DFT results

At the DFT (r2SCAN) level, 4H-SiC (P63mc) with V on 2.78% of the C sites (1.3×10²¹ cm⁻³) (periodic array of neutral dopants, site beside 4 Si (hexagonal), at the undoped r2SCAN lattice, site symmetry m, no spin-orbit coupling) (remark: not checked against measurements; another form is close in energy, and other methods may prefer it) shows a calculated mean energy of the lowest majority-spin V d gap level relative to the VBM of 0.46 eV, a calculated bottom of the lowest majority-spin V d level in the gap (above the valence band edge) of 0.26 eV, a calculated top of the lowest majority-spin vanadium d state in the gap, referenced to the valence band top of 0.65 eV, a filling of the lowest majority-spin V d level in the gap of 100 % and a share on V of the lowest majority-spin V d level in the gap of 48 %.